DFT results

4H-SiC in P63mc, Tc on Si's site, 4H polytype, charge +1, spin 1, on the quasi-cubic site of Si, about C3v symmetry, nucleus: Si with 4 C at 1.87 to 1.91 Å, 3.09 Å from the atom with the most spin, mean of 3 alike / DD-PBE0 on HSE06 geometries / integrated spin magnetization in the atom's Voronoi volume 0.020 electrons
monoclinic HfO2 in P2_1/c, monoclinic, tantalum at the hafnium position neighboring lanthanum at the hafnium position (Ta_Hf–La_Hf), charge -1, spin 1/2, about C1 symmetry, nucleus: Hf with 7 O at 2.06 to 2.26 Å, 3.41 Å from the atom with the most spin / DD-PBE0 on HSE06 geometries / integrated spin magnetization in the atom's Voronoi volume 0.010 electrons